Relaxed structures from a DFT study of these cases:
- an O vacancy with added H near the interface of Al2SiO5 on GaN(0001)
- an O vacancy near the interface of Al2SiO5 on GaN(0001)

They can include metastable forms and reference structures, such as a clean host or a free molecule. Learned potentials proposed many of the starting structures, and made any amorphous part.

A periodic cell (Al30Ga75H5N75O75Si15, charge +3), relaxed in r2SCAN:
275
Lattice="11.4785 0 0 -0.4415 11.47 0 0.5053 -0.5656 23.5528" pbc="T T T"
N 3.583 0.912 0.032
N 0.981 10.124 0.039
N 0.469 1.656 0.072
N 2.701 3.951 0.078
N 8.07 5.54 0.084
N 10.27 7.834 0.053
N 7.228 8.601 0.055
N 9.371 10.861 0.084
Ga 8.446 0.702 0.512
Ga 5.38 1.487 0.486
Ga 3.633 7.514 0.543
Ga 7.561 3.728 0.57
Ga 4.516 4.498 0.56
Ga 1.414 5.279 0.618
Ga 9.872 5.995 0.606
Ga 6.693 6.816 0.627
Ga 0.573 8.318 0.647
Ga 5.839 9.825 0.572
Ga 2.802 10.544 0.593
Ga 2.245 2.184 0.688
Ga 10.693 2.993 0.671
Ga 8.933 9.067 0.725
Ga -0.339 11.368 0.718
N 8.467 0.67 2.499
N 5.395 1.433 2.482
N 7.594 3.726 2.542
N 3.614 7.54 2.545
N 5.844 9.864 2.544
N 2.291 2.177 2.621
N 10.688 2.964 2.619
N 4.512 4.478 2.552
N 1.424 5.276 2.583
N 9.823 6.022 2.579
N 6.723 6.792 2.597
N 0.558 8.314 2.59
N 8.945 9.081 2.649
N 2.751 10.6 2.563
N -0.349 11.361 2.642
Ga 6.71 0.172 3.167
Ga 3.643 0.907 3.185
Ga 0.529 1.68 3.249
Ga 8.907 2.449 3.178
Ga 5.829 3.211 3.165
Ga 2.75 3.982 3.183
Ga 11.142 4.754 3.215
Ga 8.047 5.51 3.187
Ga 4.945 6.267 3.163
Ga 1.879 7.044 3.226
Ga 10.274 7.798 3.228
Ga 7.155 8.577 3.204
Ga 4.074 9.321 3.17
Ga 0.997 10.095 3.231
Ga 9.35 10.879 3.224
N 6.72 0.163 5.145
N 4.948 6.267 5.145
N 3.631 0.909 5.16
N 0.536 1.671 5.208
N 8.921 2.442 5.159
N 5.836 3.211 5.151
N 2.742 3.971 5.164
N 11.143 4.743 5.179
N 8.052 5.501 5.174
N 1.868 7.043 5.191
N 10.274 7.808 5.192
N 7.16 8.57 5.178
N 4.07 9.328 5.152
N 0.984 10.098 5.194
N 9.366 10.869 5.182
Ga 11.573 -0.115 5.828
Ga 8.484 0.66 5.787
Ga 5.388 1.427 5.766
Ga 2.31 2.185 5.792
Ga 10.692 2.958 5.777
Ga 7.6 3.713 5.768
Ga 4.506 4.49 5.758
Ga 1.432 5.255 5.788
Ga 9.825 6.023 5.778
Ga 6.707 6.777 5.754
Ga 3.642 7.546 5.782
Ga 0.559 8.322 5.829
Ga 8.934 9.079 5.787
Ga 5.827 9.847 5.772
Ga 2.75 10.597 5.802
N 5.377 1.431 7.739
N 4.498 4.488 7.748
N 6.703 6.764 7.746
N 5.827 9.848 7.748
N 11.564 -0.127 7.816
N 8.499 0.649 7.762
N 2.302 2.176 7.778
N 10.701 2.958 7.752
N 7.606 3.703 7.794
N 1.432 5.259 7.76
N 9.836 6.027 7.754
N 3.651 7.534 7.757
N 0.577 8.333 7.811
N 8.943 9.068 7.761
N 2.742 10.588 7.786
Ga 6.717 0.171 8.336
Ga 8.966 2.413 8.346
Ga 5.795 3.207 8.324
Ga 8.068 5.526 8.278
Ga 7.165 8.565 8.314
Ga 3.627 0.891 8.391
Ga 0.524 1.666 8.38
Ga 2.735 3.971 8.364
Ga 11.152 4.739 8.357
Ga 4.939 6.255 8.381
Ga 1.897 7.036 8.388
Ga 10.286 7.816 8.384
Ga 4.065 9.311 8.392
Ga 9.353 10.833 8.441
Ga 0.993 10.117 8.48
N 6.703 0.199 10.28
N 2.724 3.965 10.346
N 11.158 4.742 10.33
N 8.079 5.511 10.307
N 7.156 8.532 10.266
N 3.626 0.887 10.371
N 0.487 1.667 10.353
N 8.962 2.436 10.389
N 5.809 3.23 10.358
N 4.952 6.221 10.435
N 1.937 7.027 10.363
N 10.327 7.808 10.351
N 4.073 9.282 10.368
N 9.297 10.822 10.448
N 0.988 10.153 10.537
Ga 7.61 3.71 10.562
Ga 6.738 6.773 10.779
Ga 5.851 9.85 10.821
Ga 5.38 1.413 10.928
Ga 2.267 2.16 10.864
Ga 1.435 5.266 10.94
Ga 9.857 6.038 10.88
Ga 8.416 0.66 11.015
Ga 10.722 2.987 10.99
Ga 4.449 4.445 11.014
Ga 0.616 8.306 10.973
Ga 8.905 8.994 11.048
Ga 11.478 -0.079 11.066
Ga 3.664 7.536 11.067
Ga 2.829 10.579 11.136
H 8.799 8.533 12.509
O 6.161 10.104 12.562
O 2.19 2.088 12.73
O 5.329 1.658 12.796
O 1.243 5.474 12.849
O 9.813 5.779 12.751
O 1.174 8.152 12.782
O 11.04 0.464 12.889
O 8.214 0.995 12.886
O 11.089 3.206 12.889
O 4.136 4.126 12.91
O 6.83 6.385 12.858
O 3.479 10.406 12.872
H 6.41 5.507 12.959
O 3.78 7.188 13.062
Al 0.592 1.817 13.528
Al 11.18 4.87 13.48
Al 3.778 2.22 13.592
Al 6.713 1.265 13.827
Al 2.125 6.715 13.806
Al 9.532 0.281 13.92
Al 8.466 6.121 13.874
Al 5.343 7.176 14.006
Si 6.552 9.943 14.069
O 8.183 10.166 14.116
Si 0.649 8.887 14.158
O 10.614 9.258 14.211
O 1.49 10.215 14.402
Si 3.004 10.784 14.36
Si 4.143 4.687 14.472
O 3.499 0.871 14.629
O 5.951 8.602 14.697
O 5.403 5.617 14.755
O 6.431 -0.206 14.917
O 6.931 2.524 14.943
O 8.61 4.693 14.866
O 8.547 7.442 14.864
O 3.961 3.218 15.144
O 2.865 5.532 15.082
O 1.075 7.565 15.086
Al 9.147 8.991 15.059
O 0.807 1.736 15.188
O 11.145 5.257 15.236
O 9.638 0.947 15.465
O 3.671 10.277 15.83
Si 9.704 4.79 16.01
Si 6.619 2.517 16.502
Al 11.532 6.738 16.485
O 9.019 9.778 16.542
Al 5.642 -0.311 16.646
Al 1.056 0.827 16.576
O 5.273 1.547 16.754
Al 3.565 2.432 16.811
O 10.086 3.387 16.762
O 0.781 10.573 16.788
O 1.789 3.53 16.976
O 9.725 6.093 17.004
Al 9.467 1.542 17.057
Al 2.775 5.078 17.051
O 6.568 3.957 17.158
O 2.681 0.972 17.303
O 11.123 8.191 17.339
O 7.693 1.626 17.403
O 1.446 6.211 17.437
Al 2.677 10.641 17.377
O 6.556 10.218 17.639
Al 11.704 3.273 17.666
O 3.87 6.615 17.677
O 6.711 6.77 17.705
O 4.015 3.903 17.771
O 11.317 1.431 17.851
Si 0.359 9.466 17.917
Si 8.197 9.886 17.88
Al 8.411 6.754 18.242
O 1.997 9.084 18.176
O 4.228 10.848 18.19
O 9.235 -0.078 18.454
Si 5.327 6.912 18.496
Al 2.406 7.364 18.471
Al 5.591 4.105 18.6
O 8.407 8.509 18.707
O 11.284 4.151 19.091
O 11.191 10.267 19.121
O 9.17 2.565 19.196
O 4.982 8.341 19.184
Al 5.446 10.09 19.199
Al 10.747 0.25 19.282
Al 7.575 1.688 19.325
O 8.788 5.322 19.278
O 5.379 5.608 19.538
O 6.245 2.813 19.595
Si 9.731 4.082 19.607
O 7.003 0.075 19.948
O 2.054 6.957 20.06
O 10.687 0.944 20.938
O 5.323 10.003 21.078
O 10.104 3.751 21.225
O 1.718 -0.39 21.287
O 7.729 1.981 21.271
O 1.428 2.563 21.297
O 2.318 4.726 21.308
O 9.363 7.327 21.275
O 6.339 7.508 21.339
O 8.015 9.859 21.314
O 4.633 2.646 21.375
O 0.224 5.995 21.449
O 0.217 8.635 21.433
O 2.915 9.025 21.371
Si 6.272 2.935 21.466
O 6.717 4.482 21.476
Al 5.678 5.875 21.496
Si 2.434 6.35 21.498
O 4.058 6.679 21.499
Si 6.721 10.792 21.469
Al 9.455 2.121 21.64
Al 0.449 4.221 21.563
Al 4.596 8.438 21.575
Al 7.911 8.148 21.711
Al 0.85 0.992 21.771
Al 3.063 3.207 21.776
Si 10.849 7.304 21.839
Si 1.501 9.577 21.812
H 4.036 0.341 22.564
H 8.524 4.982 22.616
H 9.884 10.218 22.617
N 7.168 -0.352 23.249
N 6.331 2.674 23.389
N 2.308 6.51 23.368
N 9.46 1.921 23.493
N 11.681 4.151 23.509
N 5.476 5.704 23.528
N 4.619 8.726 23.519

A periodic cell (Al30Ga75H5N75O75Si15, charge +2, net moment 1 μB), relaxed in r2SCAN:
275
Lattice="11.4785 0 0 -0.4415 11.47 0 0.5053 -0.5656 23.5528" pbc="T T T"
N 3.587 0.919 0.034
N 0.987 10.13 0.04
N 0.473 1.659 0.072
N 2.703 3.957 0.084
N 8.076 5.546 0.075
N 10.275 7.839 0.056
N 7.233 8.604 0.051
N 9.378 10.867 0.082
Ga 8.454 0.71 0.513
Ga 5.385 1.492 0.493
Ga 7.569 3.735 0.569
Ga 4.516 4.508 0.575
Ga 1.422 5.288 0.636
Ga 9.873 6.004 0.62
Ga 6.696 6.82 0.631
Ga 3.636 7.523 0.553
Ga 5.845 9.828 0.577
Ga 2.808 10.553 0.604
Ga 2.249 2.19 0.699
Ga 10.696 2.995 0.677
Ga 0.579 8.324 0.657
Ga 8.937 9.074 0.729
Ga -0.333 11.374 0.727
N 8.473 0.68 2.492
N 5.402 1.442 2.479
N 7.6 3.736 2.53
N 3.621 7.551 2.545
N 5.85 9.875 2.542
N 2.297 2.187 2.626
N 10.695 2.973 2.616
N 4.518 4.49 2.551
N 1.431 5.287 2.59
N 9.829 6.032 2.579
N 6.728 6.802 2.589
N 0.564 8.324 2.593
N 8.951 9.092 2.648
N 2.759 10.611 2.565
N -0.343 11.372 2.645
Ga 6.717 0.183 3.177
Ga 3.651 0.919 3.199
Ga 8.912 2.46 3.185
Ga 5.836 3.222 3.172
Ga 2.759 3.992 3.2
Ga 11.146 4.763 3.229
Ga 8.051 5.52 3.193
Ga 4.952 6.277 3.177
Ga 1.887 7.055 3.239
Ga 10.279 7.808 3.24
Ga 7.161 8.585 3.213
Ga 4.082 9.332 3.183
Ga 1.005 10.106 3.242
Ga 9.353 10.89 3.234
Ga 0.534 1.692 3.263
N 6.728 0.179 5.145
N 8.928 2.457 5.146
N 5.842 3.224 5.137
N 4.957 6.279 5.144
N 3.642 0.924 5.164
N 0.542 1.688 5.213
N 2.754 3.985 5.169
N 11.149 4.754 5.182
N 8.058 5.515 5.157
N 1.878 7.056 5.193
N 10.279 7.819 5.194
N 7.167 8.584 5.174
N 4.08 9.342 5.155
N 0.994 10.112 5.196
N 9.37 10.885 5.184
Ga 11.579 -0.1 5.836
Ga 8.491 0.686 5.806
Ga 5.401 1.45 5.787
Ga 2.318 2.2 5.807
Ga 10.688 2.97 5.799
Ga 7.606 3.728 5.779
Ga 4.523 4.5 5.782
Ga 1.439 5.266 5.8
Ga 9.822 6.031 5.795
Ga 6.719 6.787 5.773
Ga 3.655 7.557 5.796
Ga 0.566 8.334 5.835
Ga 8.938 9.093 5.798
Ga 5.84 9.862 5.787
Ga 2.762 10.613 5.815
N 5.394 1.459 7.747
N 7.611 3.723 7.743
N 6.718 6.779 7.738
N 11.575 -0.108 7.812
N 8.506 0.685 7.768
N 2.31 2.193 7.784
N 10.692 2.972 7.762
N 4.522 4.5 7.753
N 1.444 5.272 7.762
N 9.832 6.034 7.754
N 3.664 7.551 7.76
N 0.586 8.347 7.806
N 8.951 9.088 7.76
N 5.841 9.864 7.752
N 2.756 10.609 7.792
Ga 6.728 0.193 8.348
Ga 8.055 5.509 8.339
Ga 7.175 8.568 8.338
Ga 3.648 0.917 8.403
Ga 0.525 1.689 8.385
Ga 8.932 2.47 8.412
Ga 5.848 3.238 8.39
Ga 2.761 3.99 8.374
Ga 11.157 4.753 8.359
Ga 4.964 6.27 8.402
Ga 1.909 7.051 8.389
Ga 10.289 7.822 8.378
Ga 4.082 9.327 8.402
Ga 9.355 10.862 8.435
Ga 1.002 10.133 8.477
N 6.717 0.219 10.291
N 11.172 4.754 10.331
N 8.072 5.521 10.288
N 10.341 7.812 10.337
N 7.168 8.554 10.276
N 3.643 0.911 10.384
N 0.502 1.686 10.355
N 8.944 2.478 10.398
N 5.834 3.248 10.361
N 2.743 3.987 10.35
N 4.965 6.243 10.415
N 1.944 7.047 10.36
N 4.088 9.301 10.374
N 9.313 10.849 10.43
N 1 10.165 10.524
Ga 9.83 6.035 10.839
Ga 5.875 9.87 10.832
Ga 5.406 1.459 10.935
Ga 2.281 2.187 10.863
Ga 1.448 5.281 10.925
Ga 6.76 6.78 10.88
Ga 11.493 -0.065 11.044
Ga 8.44 0.706 10.996
Ga 10.702 2.995 10.971
Ga 4.496 4.464 11.015
Ga 0.619 8.318 10.961
Ga 8.922 9.014 11.016
Ga 7.606 3.769 11.077
Ga 3.684 7.54 11.053
Ga 2.841 10.599 11.119
H 8.935 8.618 12.494
O 6.085 10.193 12.586
O 2.19 2.088 12.736
O 9.764 5.726 12.72
O 5.359 1.666 12.842
O 1.233 5.502 12.844
O 6.844 6.652 12.778
O 1.157 8.181 12.787
O 11.071 0.431 12.89
O 8.268 0.951 12.907
O 11.088 3.203 12.89
O 4.103 4.116 12.9
O 3.435 10.452 12.875
O 3.785 7.177 13.033
Al 11.167 4.884 13.421
Al 0.588 1.814 13.514
Al 3.786 2.242 13.58
Al 8.299 6.107 13.674
Al 6.771 1.261 13.819
Al 2.147 6.729 13.787
Al 9.57 0.164 13.907
Al 5.458 7.127 13.852
Si 6.518 9.925 14.065
O 8.157 10.076 14.089
Si 0.629 8.895 14.165
O 10.601 9.296 14.273
Si 4.185 4.71 14.44
O 1.483 10.21 14.447
Si 2.981 10.815 14.363
O 3.461 0.906 14.651
O 5.441 5.626 14.742
O 5.928 8.579 14.68
H 7.884 3.762 14.847
O 8.703 7.242 14.838
O 6.469 -0.194 14.944
O 8.475 4.624 14.863
O 7.077 2.542 14.989
Al 9.1 8.863 14.999
O 4.018 3.236 15.134
O 2.883 5.529 15.066
O 1.044 7.551 15.077
O 0.75 1.72 15.189
O 11.048 5.245 15.19
O 9.617 0.822 15.469
O 3.672 10.299 15.827
Si 9.67 4.782 16.009
Al 11.514 6.736 16.461
O 8.925 9.597 16.506
Al 5.645 -0.345 16.633
Al 1.048 0.789 16.553
Si 6.623 2.471 16.55
O 5.279 1.524 16.707
O 10.021 3.342 16.687
Al 3.542 2.421 16.75
O 0.769 10.546 16.812
O 1.78 3.516 16.907
Al 2.774 5.067 16.987
O 9.679 6.055 17.015
Al 9.455 1.405 17.056
O 6.578 3.926 17.165
O 2.67 0.961 17.288
O 7.688 1.578 17.439
O 1.434 6.186 17.4
O 11.121 8.152 17.388
Al 2.679 10.632 17.377
Al 11.677 3.239 17.565
O 4.002 3.881 17.741
O 3.861 6.598 17.667
O 6.703 6.743 17.712
O 6.548 10.188 17.653
O 11.3 1.404 17.825
Si 0.369 9.433 17.94
Si 8.18 9.812 17.865
O 2.01 9.059 18.171
O 4.232 10.849 18.192
Al 8.391 6.726 18.273
O 9.283 -0.149 18.373
Si 5.31 6.899 18.489
Al 2.39 7.328 18.452
Al 5.56 4.096 18.593
O 8.389 8.475 18.757
O 11.253 4.141 18.971
O 11.209 10.239 19.147
O 9.166 2.536 19.216
O 4.978 8.33 19.175
Al 5.447 10.076 19.196
Al 10.754 0.217 19.275
O 8.775 5.292 19.296
Al 7.557 1.706 19.359
O 5.355 5.596 19.533
O 6.217 2.81 19.589
Si 9.747 4.06 19.579
O 7.043 0.072 19.952
O 2.053 6.945 20.049
O 10.687 0.928 20.924
O 5.334 10.002 21.067
O 10.155 3.741 21.192
O 1.722 -0.387 21.287
O 7.724 2.007 21.276
O 1.427 2.566 21.307
O 2.324 4.726 21.317
O 9.372 7.315 21.277
O 6.342 7.506 21.333
O 8.027 9.85 21.318
O 4.628 2.631 21.386
O 0.225 8.632 21.436
O 2.917 9.029 21.362
Si 6.261 2.941 21.494
O 6.702 4.486 21.47
Al 5.669 5.879 21.503
O 0.237 5.995 21.453
Si 2.43 6.353 21.497
O 4.054 6.687 21.494
Si 6.735 10.784 21.472
Al 9.463 2.125 21.62
Al 0.464 4.223 21.607
Al 4.595 8.442 21.578
Al 7.918 8.139 21.71
Al 0.849 0.991 21.773
Al 3.064 3.205 21.788
Si 10.856 7.303 21.847
Si 1.506 9.58 21.816
H 4.038 0.35 22.566
H 8.535 4.996 22.606
H 9.892 10.222 22.616
N 7.174 -0.345 23.242
N 6.332 2.682 23.393
N 2.311 6.516 23.369
N 9.468 1.928 23.475
N 11.685 4.158 23.524
N 5.476 5.712 23.524
N 4.624 8.734 23.515

A periodic cell (Al30Ga75H5N75O75Si15, charge +2, net moment 1 μB), relaxed in r2SCAN:
275
Lattice="11.4785 0 0 -0.4415 11.47 0 0.5053 -0.5656 23.5528" pbc="T T T"
N 3.588 0.917 0.034
N 0.988 10.128 0.04
N 0.474 1.657 0.071
N 2.705 3.954 0.083
N 8.077 5.544 0.075
N 10.276 7.837 0.057
N 7.233 8.601 0.051
N 9.379 10.864 0.083
Ga 8.455 0.707 0.515
Ga 5.386 1.489 0.494
Ga 7.571 3.734 0.571
Ga 4.517 4.506 0.576
Ga 1.422 5.285 0.635
Ga 9.875 6.001 0.621
Ga 6.697 6.818 0.632
Ga 3.636 7.52 0.555
Ga 5.846 9.825 0.58
Ga 2.808 10.55 0.606
Ga 2.25 2.188 0.699
Ga 10.698 2.993 0.678
Ga 0.579 8.322 0.658
Ga 8.937 9.072 0.731
Ga -0.333 11.371 0.728
N 8.474 0.679 2.494
N 5.403 1.441 2.479
N 7.601 3.735 2.531
N 3.622 7.55 2.547
N 5.851 9.873 2.543
N 2.298 2.186 2.626
N 10.696 2.972 2.616
N 4.519 4.489 2.552
N 1.431 5.285 2.589
N 9.83 6.031 2.58
N 6.728 6.801 2.59
N 0.565 8.323 2.595
N 8.952 9.09 2.649
N 2.759 10.61 2.567
N -0.342 11.37 2.647
Ga 6.718 0.182 3.179
Ga 3.652 0.918 3.2
Ga 8.914 2.459 3.186
Ga 5.837 3.221 3.173
Ga 2.759 3.991 3.201
Ga 11.148 4.762 3.23
Ga 8.052 5.52 3.195
Ga 4.954 6.277 3.181
Ga 1.888 7.054 3.241
Ga 10.279 7.807 3.243
Ga 7.162 8.584 3.216
Ga 4.083 9.331 3.185
Ga 1.006 10.105 3.244
Ga 9.354 10.888 3.236
Ga 0.535 1.691 3.263
N 6.729 0.178 5.147
N 8.93 2.457 5.146
N 5.843 3.224 5.138
N 4.959 6.28 5.148
N 3.643 0.924 5.166
N 0.543 1.688 5.213
N 2.755 3.985 5.169
N 11.15 4.755 5.182
N 8.058 5.517 5.159
N 1.88 7.056 5.195
N 10.279 7.82 5.197
N 7.168 8.583 5.176
N 4.082 9.342 5.157
N 0.996 10.111 5.198
N 9.371 10.884 5.187
Ga 11.581 -0.1 5.837
Ga 8.493 0.686 5.806
Ga 5.402 1.45 5.787
Ga 2.319 2.201 5.808
Ga 10.69 2.971 5.799
Ga 7.607 3.729 5.779
Ga 4.524 4.501 5.783
Ga 1.44 5.266 5.802
Ga 9.823 6.032 5.797
Ga 6.72 6.789 5.779
Ga 3.657 7.557 5.801
Ga 0.566 8.333 5.838
Ga 8.937 9.092 5.804
Ga 5.841 9.861 5.791
Ga 2.764 10.611 5.818
N 5.394 1.46 7.747
N 7.612 3.725 7.742
N 6.72 6.783 7.745
N 11.577 -0.108 7.813
N 8.509 0.688 7.766
N 2.311 2.194 7.785
N 10.695 2.974 7.761
N 4.522 4.504 7.754
N 1.445 5.273 7.763
N 9.833 6.036 7.754
N 3.666 7.554 7.765
N 0.586 8.347 7.808
N 8.948 9.087 7.768
N 5.844 9.865 7.757
N 2.759 10.607 7.796
Ga 6.731 0.195 8.345
Ga 8.057 5.512 8.344
Ga 3.648 0.917 8.401
Ga 0.525 1.69 8.385
Ga 8.934 2.474 8.41
Ga 5.849 3.242 8.387
Ga 2.762 3.992 8.375
Ga 11.157 4.755 8.362
Ga 4.967 6.272 8.408
Ga 1.91 7.052 8.393
Ga 10.289 7.821 8.383
Ga 7.173 8.571 8.356
Ga 4.087 9.328 8.411
Ga 9.357 10.863 8.435
Ga 1.004 10.132 8.479
N 6.722 0.228 10.286
N 11.172 4.758 10.331
N 8.075 5.522 10.289
N 10.341 7.813 10.341
N 7.162 8.561 10.303
N 3.641 0.909 10.383
N 0.502 1.687 10.355
N 8.948 2.484 10.393
N 5.833 3.254 10.357
N 2.743 3.989 10.352
N 4.969 6.245 10.419
N 1.946 7.048 10.362
N 4.097 9.303 10.386
N 9.316 10.853 10.428
N 1.001 10.164 10.527
Ga 5.404 1.466 10.916
Ga 2.28 2.189 10.862
Ga 1.445 5.282 10.93
Ga 9.829 6.038 10.857
Ga 6.766 6.775 10.898
Ga 5.878 9.887 10.856
Ga 11.495 -0.064 11.045
Ga 8.448 0.714 10.989
Ga 10.705 3 10.972
Ga 4.495 4.466 11.017
Ga 0.619 8.317 10.966
Ga 8.929 9.019 11.023
Ga 7.608 3.77 11.077
Ga 3.686 7.538 11.058
Ga 2.84 10.597 11.123
H 8.946 8.641 12.502
O 6.09 10.335 12.603
O 2.188 2.085 12.734
O 9.768 5.734 12.728
O 5.35 1.669 12.83
O 1.23 5.495 12.845
O 6.848 6.604 12.788
O 1.157 8.177 12.79
O 11.076 0.428 12.893
O 8.289 0.977 12.906
O 11.09 3.2 12.887
O 4.101 4.111 12.903
O 3.434 10.427 12.879
O 3.784 7.158 13.033
Al 11.159 4.88 13.432
Al 0.588 1.815 13.514
Al 3.779 2.238 13.578
Al 8.296 6.038 13.727
Al 6.752 1.184 13.761
Al 2.141 6.722 13.789
Al 5.464 7.098 13.844
Al 9.578 0.173 13.912
Si 6.523 9.935 14.061
O 8.158 10.084 14.087
Si 0.627 8.885 14.172
O 10.6 9.289 14.278
Si 4.174 4.704 14.444
Si 2.979 10.801 14.363
O 1.481 10.202 14.453
O 3.469 0.893 14.64
O 5.908 8.585 14.622
H 7.656 3.368 14.798
O 8.494 4.581 14.841
O 5.429 5.616 14.759
O 8.651 7.257 14.83
O 6.48 -0.192 14.965
O 7.057 2.522 14.972
Al 9.095 8.859 14.997
O 4.012 3.227 15.135
O 2.873 5.519 15.071
O 1.042 7.542 15.081
O 0.754 1.71 15.188
O 11.071 5.229 15.202
O 9.602 0.842 15.47
O 3.672 10.29 15.83
Si 9.645 4.763 15.968
Al 11.498 6.71 16.461
O 8.927 9.616 16.498
Al 5.639 -0.359 16.64
Al 1.044 0.781 16.555
Si 6.605 2.461 16.586
O 5.275 1.515 16.691
O 10.029 3.337 16.695
Al 3.513 2.43 16.753
O 0.766 10.539 16.814
O 1.789 3.506 16.907
Al 2.772 5.07 16.987
O 9.675 6.039 16.994
Al 9.469 1.438 17.059
O 6.562 3.926 17.152
O 2.67 0.954 17.285
O 7.688 1.577 17.432
O 1.427 6.175 17.405
O 11.118 8.139 17.385
Al 2.673 10.624 17.38
Al 11.677 3.245 17.559
O 4 3.88 17.744
O 3.855 6.597 17.669
O 6.696 6.732 17.706
O 6.545 10.187 17.654
O 11.304 1.4 17.826
Si 0.36 9.422 17.938
Si 8.183 9.813 17.86
Al 8.395 6.715 18.245
O 2.004 9.053 18.172
O 4.227 10.846 18.196
O 9.275 -0.147 18.382
Si 5.308 6.898 18.487
Al 2.38 7.321 18.452
Al 5.557 4.099 18.597
O 8.389 8.466 18.736
O 11.263 4.136 18.977
O 11.2 10.229 19.144
O 9.17 2.532 19.199
O 4.981 8.329 19.172
Al 5.445 10.073 19.199
Al 10.752 0.212 19.274
O 8.777 5.287 19.284
Al 7.565 1.7 19.367
O 5.351 5.597 19.535
O 6.223 2.807 19.576
Si 9.75 4.057 19.57
O 7.039 0.071 19.957
O 2.052 6.944 20.053
O 10.687 0.926 20.924
O 5.333 9.998 21.069
O 10.153 3.737 21.186
O 1.72 -0.391 21.285
O 7.73 2.012 21.272
O 1.43 2.562 21.305
O 2.324 4.723 21.316
O 9.372 7.311 21.278
O 6.34 7.505 21.335
O 8.026 9.844 21.315
O 4.633 2.634 21.379
O 0.225 8.629 21.438
O 2.917 9.028 21.364
Si 6.264 2.941 21.497
O 6.702 4.485 21.466
Al 5.668 5.878 21.505
O 0.238 5.992 21.455
Si 2.428 6.35 21.5
O 4.052 6.685 21.497
Si 6.734 10.778 21.474
Al 9.468 2.124 21.626
Al 0.464 4.219 21.601
Al 4.594 8.439 21.582
Al 7.918 8.133 21.71
Al 0.849 0.989 21.772
Al 3.066 3.203 21.787
Si 10.856 7.3 21.848
Si 1.506 9.577 21.817
H 4.039 0.346 22.566
H 8.537 4.995 22.607
H 9.893 10.219 22.617
N 7.176 -0.348 23.243
N 6.333 2.68 23.391
N 2.311 6.513 23.371
N 9.468 1.926 23.479
N 11.685 4.155 23.521
N 5.477 5.71 23.525
N 4.624 8.731 23.518
